Calculated properties

formula	case	functional	remark	result
interstitial H in amorphous In-Ga oxide (In:Ga = 1:2)	mean over 3 sites with 2 In + 1 Ga around the site, Fermi level at the conduction band minimum, against ½H2	HSE06	a learned potential made the glass; not checked against measurements	defect formation energy ΔE_f(q = -1) with q = -1 limited to hydride geometries 0.83 eV
chlorine incorporated in place of oxygen in an amorphous oxide of In, Ga and Zn in the atomic ratio 4:1:1	at an O site originally bonded to Zn at 1.96 Å, In at 2.09 Å, In at 2.14 Å, In at 2.20 Å, Fermi level at the conduction band minimum, against ½Cl2 and ½O2	HISS	a learned potential made the glass; not checked against measurements; one site in one model; includes a lasting rearrangement of the glass	E_f (q = +1) 1.78 eV
Al(CH3CH(CH2)CH3)I adsorbed on Al/Sc-terminated Al3Sc(111)	-	optB88-vdW//rev-vdW-DF2	the same calculation in rev-vdW-DF2 missed its lab check	E_form using solid Al and CH4, HI and H2 gases as references -0.25 eV
CH3N(CH)CH2CN(CH)CH3 on Co(0001)	-	optB88-vdW//rev-vdW-DF2	the same calculation in rev-vdW-DF2 missed its lab check	reaction energy to form it from the gases CH4, NH3 and H2 6.77 eV
substitutional N on the O site in amorphous In-Ga-O (In:Ga = 3:1)	at an O site originally bonded to Ga at 1.93 Å, In at 2.14 Å, In at 2.16 Å, In at 2.27 Å, Fermi level at the conduction band minimum, against ½N2 and ½O2	r²SCAN	a learned potential made the glass; not checked against measurements, and a related check on crystals missed; one site in one model	E_f (q = +1) 4.95 eV; E_f (q = -1) 3.99 eV
CH3CH2C adsorbed on N/Ti-terminated TiN(100)	-	optB88-vdW//rev-vdW-DF2	the same calculation in rev-vdW-DF2 missed its lab check	formation energy relative to CH4(g) and H2(g) 3.40 eV
interstitial fluorine in amorphous InGaZnO4 quenched at 270 K/ps	at a site where it rests at charge -1 as a fluoride ion, with F bonded to Zn at 2.02 Å, Zn at 2.16 Å, In at 2.22 Å, Fermi level at the conduction band minimum, against ½F2	r²SCAN	a learned potential made the glass; not checked against measurements; one site in one model	E_f (q = -1) -3.10 eV
CH2CCHC on Ru(10-11)	-	RPBE//rev-vdW-DF2	the same calculation in rev-vdW-DF2 missed its lab check	formation energy relative to CH4(g) and H2(g) 4.45 eV